crystal	system	method	remark	result
tetragonal P42/nmc ZrO2 with Y substituting 3.12% of the cation sites and H substituting 1.56% of the anion sites	0 GPa, Zr31YO63H quasirandom supercell, single configuration	DFT (LDA)	the same calculation in r2SCAN+rVV10 missed its lab check	average clamped static dielectric constant 39.4; ε_min^S (static, smallest principal value) 20.5; intermediate principal static dielectric constant at constant strain 48.4; largest principal static relative permittivity ε^S 49.2
tetragonal (P42/nmc) ZrO2 with Tm on 6.25% of the cation sites and compensating vacancies on 1.56% of the O sites	stress-free, one quasi-random Zr30Tm2O63 cell	DFT (PBEsol)	the same calculation in r2SCAN+rVV10 missed its lab check	average clamped static dielectric constant 43.3; ε_min^S (static, smallest principal value) 22.3; intermediate principal static dielectric constant at constant strain 53.0; largest principal static relative permittivity ε^S 54.6
polar orthorhombic (Pca21) HfO2 with Be on 3.12% of the cation sites and compensating vacancies on 1.56% of the O sites	(111) film at -2% biaxial strain, one quasi-random Hf31BeO63 cell	DFT (PBEsol)	not checked against measurements	average clamped static dielectric constant 20.9; static dielectric constant perpendicular to the film plane at constant strain 22.7; average high-frequency dielectric constant ε_∞ 5.08; static relative permittivity ε_r along the long axis a at constant strain 18.7; b-axis static k value at fixed strain 22.7; ε_cc(0) at fixed strain, c being the polar axis 21.4
tetragonal Hf0.5Zr0.5O2:Al,P (P42/nmc, 6.25% Al and 6.25% P relative to all cations)	0 GPa, Hf14Zr14Al2P2O64 quasirandom supercell, single configuration	DFT (r2SCAN)	the same calculation in r2SCAN+rVV10 missed its lab check; the tetragonal cell is distorted, and is tetragonal only on average	average clamped static dielectric constant 28.7; ε_min^S (static, smallest principal value) 20.1; intermediate principal static dielectric constant at constant strain 30.5; largest principal static relative permittivity ε^S 35.4
tetragonal ZrO2:Ca,Nb (P42/nmc, 6.25% Ca and 12.5% Nb relative to all cations)	0 GPa, Zr26Nb4Ca2O64 quasirandom supercell, single configuration	hybrid DFT (HSE06)	the same calculation in r2SCAN+rVV10 missed its lab check; the tetragonal cell is distorted, and is tetragonal only on average; the cell is held, and may deform if free; linear only in small fields; functionals disagree widely	average clamped static dielectric constant 40.3; ε_min^S (static, smallest principal value) 19.1; intermediate principal static dielectric constant at constant strain 39.3; largest principal static relative permittivity ε^S 62.4
Hf0.5Zr0.5O2:Al,P (3.12 and 3.12 cat%, respectively) in the monoclinic P21/c phase	0 GPa, Hf15Zr15AlPO64 quasirandom supercell, single configuration	r2SCAN+rVV10	-	average clamped static dielectric constant 18.5; ε_min^S (static, smallest principal value) 15.4; intermediate principal static dielectric constant at constant strain 19.0; largest principal static relative permittivity ε^S 21.0
tetragonal (P42/nmc) Hf0.75Zr0.25O2 with Mg on 3.12% of the cation sites and compensating vacancies on 1.56% of the O sites	stress-free, one quasi-random Hf23Zr8MgO63 cell	hybrid DFT (HSE06)	the same calculation in r2SCAN+rVV10 missed its lab check; functionals disagree widely	average clamped static dielectric constant 78.9; ε_min^S (static, smallest principal value) 19.1; intermediate principal static dielectric constant at constant strain 94.1; largest principal static relative permittivity ε^S 123.7
Ho-doped tetragonal (P42/nmc) ZrO2 with Ho on 6.25% of cation sites and compensating vacancies on 1.56% of O sites	0 GPa, Zr30Ho2O63 quasirandom supercell, single configuration	r2SCAN+rVV10	this method missed its lab check	average clamped static dielectric constant 41.0; ε_min^S (static, smallest principal value) 20.8; intermediate principal static dielectric constant at constant strain 50.7; largest principal static relative permittivity ε^S 51.6
anatase TiO2 supercell of 16 formula units with 1 Ti replaced by Lu and 1 H added interstitially	lowest-energy configuration located, no residual stress, space group Pm, ideal anatase a ≤ b, single domain, 0 K, constant-strain (clamped) conditions	DFT (LDA)	the same calculation in r2SCAN+rVV10 missed its lab check	average static dielectric constant 48.1; static dielectric tensor component ε_aa 69.6; total (electronic + ionic) dielectric constant along b 49.3; static relative permittivity along the c axis 25.2
perovskite CaTiO3 with 1 La for Ca and 1 Sc for Ti in 8 formula units	one quasi-random cell, stress-free, space group P1, pseudocubic axes a ≤ b ≤ c, single domain at 0 K and fixed strain	DFT (LDA)	the same calculation in r2SCAN+rVV10 missed its lab check; the perovskite cell's tilts and polarity may come from its cation order; functionals disagree on how polar it is; the cell is polar, so this may be a frozen ferroelectric's response; r2SCAN+rVV10 overestimates undoped CaTiO3's permittivity	average static dielectric constant 240; static dielectric tensor component ε_aa 202; total (electronic + ionic) dielectric constant along b 341; static relative permittivity along the c axis 178
8-formula-unit SrZrO3 perovskite supercell with 1 Nb substituted for Zr and 1 N for O	most favorable arrangement found, cell and ions relaxed, space group P1, pseudo-cubic axes with a ≤ b ≤ c, monodomain fixed-strain response at 0 K	DFT (LDA)	the same calculation in r2SCAN+rVV10 missed its lab check; the cell is polar, so this may be a frozen ferroelectric's response	average static dielectric constant 36.4; static dielectric tensor component ε_aa 40.2; total (electronic + ionic) dielectric constant along b 35.6; static relative permittivity along the c axis 33.5
8-formula-unit perovskite SrZrO3 cell containing 1 Ga in place of Zr and 1 H on interstitial sites	most favorable arrangement found, cell and ions relaxed, space group P1, pseudo-cubic axes with a ≤ b ≤ c, monodomain fixed-strain response at 0 K	r2SCAN+rVV10 with PBEsol's Born charges and ε∞	this method missed its lab check; the cell is polar, so this may be a frozen ferroelectric's response	average static dielectric constant 32.1; static dielectric tensor component ε_aa 29.5; total (electronic + ionic) dielectric constant along b 30.8; static relative permittivity along the c axis 35.8
ZrO2:(Ca,W) in the polar Pca2₁ phase, on 3.12% and 3.12% of cation sites respectively	0 GPa, Zr30CaWO64 quasirandom supercell, single configuration	r2SCAN+rVV10	-	average clamped static dielectric constant 25.8; static relative permittivity ε_r along the long axis a at constant strain 21.9; b-axis static k value at fixed strain 27.6; ε_cc(0) at fixed strain, c being the polar axis 27.9
tetragonal Hf0.5Zr0.5O2:Y,P (P42/nmc, 3.12% Y and 3.12% P relative to all cations)	0 GPa, Hf15Zr15YPO64 quasirandom supercell, single configuration	r2SCAN+rVV10	this method missed its lab check; linear only in small fields; functionals disagree widely	average clamped static dielectric constant 47.7; ε_min^S (static, smallest principal value) 22.2; intermediate principal static dielectric constant at constant strain 53.2; largest principal static relative permittivity ε^S 67.8
Sc-doped tetragonal (P42/nmc) Hf0.25Zr0.75O2 with Sc on 12.5% of cation sites and compensating vacancies on 3.12% of O sites	0 GPa, Zr21Hf7Sc4O62 quasirandom supercell, single configuration	r2SCAN+rVV10	this method missed its lab check	average clamped static dielectric constant 38.9; ε_min^S (static, smallest principal value) 21.4; intermediate principal static dielectric constant at constant strain 43.4; largest principal static relative permittivity ε^S 51.8
8-formula-unit BaTiO3 perovskite supercell with 4 La substituted for Ba and 4 Al for Ti	one SQS, stress-free, space group Cc, pseudocubic axes a ≤ b ≤ c, single domain at 0 K and fixed strain	DFT (LDA)	the same calculation in r2SCAN+rVV10 missed its lab check	average static dielectric constant 62.1; static dielectric tensor component ε_aa 52.2; total (electronic + ionic) dielectric constant along b 52.2; static relative permittivity along the c axis 81.9
Tm-substituted polar orthorhombic Hf0.5Zr0.5O2 with Tm on 6.25% of cation sites and 1.56% of the O sites vacant to compensate it	0 GPa, Hf15Zr15Tm2O63 quasirandom supercell, single configuration	DFT (LDA)	-	average clamped static dielectric constant 22.7; static relative permittivity ε_r along the long axis a at constant strain 19.8; b-axis static k value at fixed strain 24.2; ε_cc(0) at fixed strain, c being the polar axis 23.9
rocksalt SrO with 2 Sr replaced by Mg in a supercell of 16 formula units	a single quasirandom cell relaxed at zero stress, Cm, a ≤ b ≤ c in the pseudocubic frame, one domain at 0 K, clamped strain	r2SCAN+rVV10 with PBEsol's Born charges and ε∞	this method missed its lab check	average static dielectric constant 24.0; static dielectric tensor component ε_aa 36.7; total (electronic + ionic) dielectric constant along b 17.7; static relative permittivity along the c axis 17.7
HfO2:(Ca,Ta) in the polar Pca2₁ phase, on 6.25% and 12.5% of cation sites respectively	0 GPa, Hf26Ta4Ca2O64 quasirandom supercell, single configuration	DFT (LDA)	-	average clamped static dielectric constant 23.0; static relative permittivity ε_r along the long axis a at constant strain 20.1; b-axis static k value at fixed strain 26.7; ε_cc(0) at fixed strain, c being the polar axis 22.2
8-formula-unit CaTiO3 perovskite supercell with 3 Nd substituted for Ca and 3 Al for Ti	one special quasirandom structure, stress-free geometry, space group P1, pseudocubic a ≤ b ≤ c, mechanically clamped single domain at 0 K	DFT (LDA)	the same calculation in r2SCAN+rVV10 missed its lab check; the perovskite cell's tilts and polarity may come from its cation order; the cell is polar, so this may be a frozen ferroelectric's response; r2SCAN+rVV10 overestimates undoped CaTiO3's permittivity	average static dielectric constant 50.6; static dielectric tensor component ε_aa 54.5; total (electronic + ionic) dielectric constant along b 61.2; static relative permittivity along the c axis 36.2
Ba-substituted polar orthorhombic Hf0.25Zr0.75O2 with Ba on 3.12% of cation sites and 1.56% of the O sites vacant to compensate it	0 GPa, Zr24Hf7BaO63 quasirandom supercell, single configuration	r2SCAN+rVV10	-	average clamped static dielectric constant 24.4; static relative permittivity ε_r along the long axis a at constant strain 21.3; b-axis static k value at fixed strain 25.5; ε_cc(0) at fixed strain, c being the polar axis 26.4
Pca2₁ ZrO2 with 6.25% Sn on the cation sites	(111) film, biaxial strain ε = -2%, one quasi-random cation arrangement in a Zr30Sn2O64 cell	DFT (r2SCAN)	not checked against measurements	average clamped static dielectric constant 24.1; static dielectric constant perpendicular to the film plane at constant strain 25.2; average high-frequency dielectric constant ε_∞ 5.02; static relative permittivity ε_r along the long axis a at constant strain 20.5; b-axis static k value at fixed strain 25.1; ε_cc(0) at fixed strain, c being the polar axis 26.8
8-formula-unit SrZrO3 perovskite supercell with 1 Ta substituted for Zr and 1 N for O	most favorable arrangement found, cell and ions relaxed, space group P1, pseudo-cubic axes with a ≤ b ≤ c, monodomain fixed-strain response at 0 K	r2SCAN+rVV10 with PBEsol's Born charges and ε∞	this method missed its lab check; the cell is polar, so this may be a frozen ferroelectric's response	average static dielectric constant 37.5; static dielectric tensor component ε_aa 38.4; total (electronic + ionic) dielectric constant along b 37.5; static relative permittivity along the c axis 36.5
Hf0.5Zr0.5O2:(Ba,Ta) in the polar Pca2₁ phase, on 3.12% and 6.25% of cation sites respectively	0 GPa, Zr15Hf14Ta2BaO64 quasirandom supercell, single configuration	DFT (PBEsol)	-	average clamped static dielectric constant 25.9; static relative permittivity ε_r along the long axis a at constant strain 22.7; b-axis static k value at fixed strain 29.0; ε_cc(0) at fixed strain, c being the polar axis 25.8
8-formula-unit CaTiO3 perovskite supercell with 1 Na substituted for Ca and 1 Nb for Ti	one special quasirandom structure, stress-free geometry, space group P1, pseudocubic a ≤ b ≤ c, mechanically clamped single domain at 0 K	DFT (PBEsol)	the same calculation in r2SCAN+rVV10 missed its lab check; the perovskite cell's tilts and polarity may come from its cation order; the cell is polar, so this may be a frozen ferroelectric's response; r2SCAN+rVV10 overestimates undoped CaTiO3's permittivity	average static dielectric constant 214; static dielectric tensor component ε_aa 186; total (electronic + ionic) dielectric constant along b 373; static relative permittivity along the c axis 83.9